First-principles data

Compound  Space group  Method  Critical temperature T_c (Coulomb pseudopotential μ* = 0.10) [K]  Critical temperature T_c (Coulomb pseudopotential μ* = 0.16) [K]
ScSi  Pnma, orthorhombic  DFT (r2SCAN)  0.00  0.00